MACE-MPA-0 (machine-learned potential) run on Fe-Pt-Ni compound FePt4Ni3 in P-4m2, no. 115, neutral Fe-on-Ni antisite (next to 4 Ni and 8 Pt), 32 atoms per supercell, pure elements as reference finished: E_form = -0.41 eV
SevenNet-0 (machine-learned potential) run on Mo2SeTe3 in P3m1, neutral Se vacancy, 24-atom cell, from the pure elements (remark: doubtful: it includes the strain energy of another functional's geometry) finished: E_form = 2.82 eV
DFT-LDA run on As2Se3 in C2/m, no. 12, neutral Se vacancy defect (site 2 of 3), supercell of 30 atoms, under arsenic-rich conditions (remark: doubtful: it includes the strain energy of another functional's geometry) finished: E_form = 1.21 eV
r2SCAN meta-GGA run on 2H-AlP, neutral Al vacancy defect, supercell of 36 atoms, under aluminum-rich conditions (remark: doubtful: it includes the strain energy of another functional's geometry) finished: E_form = 5.54 eV
r2SCAN meta-GGA run on Si6Ge5Sn in P3m1, neutral Ge interstitial, 36-atom cell, from the pure elements (remark: doubtful: it includes the strain energy of another functional's geometry) finished: E_form = 3.21 eV
PBE+D3 run on MgZnCl4 in P2/m, neutral Mg-on-Zn antisite, 24-atom cell, from the pure elements (remark: doubtful: it includes the strain energy of another functional's geometry) finished: E_form = -2.45 eV
DFT (PBEsol) run on Nb-Ru-Al compound NbRu2Al in Fm-3m, no. 225, neutral Nb-on-Al antisite, 32 atoms per supercell, pure elements as reference (remark: doubtful: it includes the strain energy of another functional's geometry) finished: E_form = 1.84 eV
DFT (PBEsol) run on K2Sb2ZrS6 in P-3, no. 147, neutral Sb self-interstitial, 33 atoms per supercell, pure elements as reference (remark: doubtful) finished: E_form = 2.16 eV